Compound & Symmetry & Case & Theory & Remark & Result \\
\hline
IrTm3(001) & No. 62 & terminated by 2 Tm over Tm & r²SCAN & - & work function 2.79 eV \\
Co2Sc3Ge3(100) & No. 63 & terminated by Co2Sc3Ge3 over Co2Sc3Ge3 & r²SCAN & - & tensile surface stress averaged over directions 1.1 N/m \\
zinc-blende GaSb & - & pair made of Zn on the Ga site and H in an interstitial position & HSE & - & binding energy (positive if they attract) (Zn_Ga(-1) + H_i(+1) → Zn_Ga–H_i(0)) 0.54 eV \\
AlYBa2Se5 & No. 2 & N on the Se site, site 2i at 0.21 0.41 0.93 & DD-RSH-CAM & - & transition level above valence band (+1/-1) 1.27 eV; transition level below conduction band (+1/-1) 1.77 eV \\
NbO2(10-1) & No. 14 & terminated by O over O and Nb & r²SCAN & - & tensile surface stress averaged over directions -0.4 N/m \\
Zn3TeS2 & No. 9 & F on the Te site, in the growth that favours it most & r2SCAN with HSE06 band edges & - & formation energy with Fermi level at valence band top (charge +1) -0.22 eV; formation energy with Fermi level at valence band top (charge 0) 2.18 eV; formation energy with Fermi level at valence band top (charge -1) 3.47 eV \\
B2 MgAg & Pm-3m & (111) surface, ending in Mg over Ag & r²SCAN & - & work function 3.48 eV \\
InRb6P3S14 & No. 15 & In vacancy, in the growth that favours it most & r2SCAN+rVV10 with HSE06 band edges & - & formation energy with Fermi level at valence band top (charge +1) 0.85 eV; formation energy with Fermi level at valence band top (charge 0) 0.65 eV; formation energy with Fermi level at valence band top (charge -1) 2.05 eV \\
Ti8O15 & P-1 & neutral O vacancy, site 2i at 0.43 0.65 0.52, O-rich & r2SCAN+U & - & change of net moment 2 μB \\
o-HfO2 & No. 29 & pair made of Si on the Hf site and Ta on the Hf site & HSE & - & metastable transition level above valence band (+1/0) 4.89 eV; metastable transition level below conduction band (+1/0) 1.20 eV; metastable transition level above valence band (0/-1) 4.77 eV; metastable transition level below conduction band (0/-1) 1.32 eV; metastable transition level above valence band (-2/-3) 5.57 eV; metastable transition level below conduction band (-2/-3) 0.52 eV \\
GaN & - & migration of the As_N–V_N pair, wurtzite, singly positive & r²SCAN & this method missed its lab check & migration barrier (in all three dimensions) 4.38 eV \\
Sb2S3 & No. 2 & Al on the Sb site, site 2i at 0.42 0.7 0.66 & r2SCAN+rVV10 with HSE06 band edges & further charges may be stable & unpaired electrons (charge 0) 0.00; unpaired electrons (charge -1) 1; unpaired electrons (charge -2) 0.00 \\
ZrCuAgTe3(40-1) & No. 12 & terminated by Te over Cu and Te, from the bulk band edges & HSE & - & electron affinity 4.37 eV \\
UH4C8O6 & No. 2 & - & HSE & - & calculated layer band gap 3.76 eV \\
monoclinic ZrO2 & - & pair made of Sr on the Zr site and Ta on the Zr site & PBE0 & - & binding energy (positive if they attract) (Sr_Zr(-2) + Ta_Zr(+1) → Sr_Zr–Ta_Zr(-1)) 0.52 eV; binding energy (positive if they attract) (Sr_Zr(-2) + Ta_Zr(0) → Sr_Zr–Ta_Zr(-2)) 0.17 eV \\
Cd2GeSiP4(110) & No. 82 & terminated by P over CdGe, from the bulk band edges & HSE & - & ionization energy 5.69 eV \\
SnCdAsP(001) & No. 24 & terminated by a half-occupied layer of As over Sn, from the bulk band edges & HSE & - & ionization energy 5.33 eV \\
orthorhombic Y2W3O12 & Pbcn & (100) surface, ending in O over O and WO & r²SCAN & - & surface energy 0.41 J/m2 \\
TiPbO3 & No. 15 & Pb self-interstitial & r2SCAN with HSE06 band edges & further charges may be stable & zero phonon line (hole capture at charge +1) 2.30 eV; relaxation energy (hole capture at charge +1) 0.57 eV; emission peak if radiative (hole capture at charge +1) 1.73 eV; emission width at 300 K (hole capture at charge +1) 0.45 eV \\
BeO & P42/mnm & S on O's site & r2SCAN with HSE06 band edges & - & zero phonon line (electron capture at charge +1) 7.31 eV; relaxation energy (electron capture at charge +1) 1.24 eV; mean phonon energy (electron capture at charge +1) 104 meV; lower bound on the Huang Rhys factor (electron capture at charge +1) 11.9; classical barrier to nonradiative capture (electron capture at charge +1) 7.45 eV; emission peak if radiative (electron capture at charge +1) 6.07 eV \\
CuCa & No. 11 & - & r²SCAN & - & formation energy -0.11 eV/atom \\
Co4Fe3Si(001) & No. 139 & terminated by FeSi over 2 Co & r²SCAN & - & work function 4.16 eV \\
C10H8O6Zn(11-1) & No. 15 & terminated by O (out of CO) over a half-occupied layer of H, a half-occupied layer of H, H, H, C (out of CO) and C & r2SCAN+rVV10 & - & outer atoms move out from slab middle (O) -0.47 Å \\
α-quartz SiO2 & No. 154 & pair made of Al on the Si site and H in an interstitial position & r²SCAN & - & binding energy (positive if they attract) (Al_Si(0) + H_i(+1) → Al_Si–H_i(+1)) 0.77 eV; binding energy (positive if they attract) (Al_Si(-1) + H_i(+1) → Al_Si–H_i(0)) 1.76 eV \\
ZrMg4N4 & No. 2 & Zr on the Mg site, site 2i at 0.24 0.55 0.93 & r2SCAN with HSE06 band edges & further charges may be stable & transition level above valence band (+2/+1) 2.31 eV; transition level below conduction band (+2/+1) 0.10 eV; transition level above valence band (+1/0) 2.38 eV; transition level below conduction band (+1/0) 0.03 eV \\
K3SbSe3(110) & No. 198 & terminated by Se over K, from the bulk band edges & r2SCAN+rVV10 & - & electron affinity 2.51 eV \\
GaInAg2O4 & No. 164 & N on the O site, site 2d at 1/3 2/3 0.42 & r2SCAN with HSE06 band edges & further charges may be stable & unpaired electrons (charge 0) 1; unpaired electrons (charge -1) 0.00 \\
ScIr3Si7 & R-3c & (11-23) surface, ending in Si over Si and 2 Si & r²SCAN & - & work function 4.74 eV \\
double perovskite TiZnLa2O6(001) & - & terminated by a half-occupied layer of La2O2 over 2 O, ZnTi, 2 O and La2O2 & r²SCAN & - & outer atoms move out from slab middle (La) 0.02 Å; outer atoms move out from slab middle (O) 0.17 Å \\
BiAuK2(100) & No. 63 & terminated by K over AuBi, from the bulk band edges & HSE & - & electron affinity 0.69 eV \\
GaCuCaBa & No. 160 & - & r2SCAN+rVV10 & - & calculated layer band gap 0.00 eV \\
BiSrS2F & No. 129 & - & r2SCAN+rVV10 & - & formation energy -2.03 eV/atom \\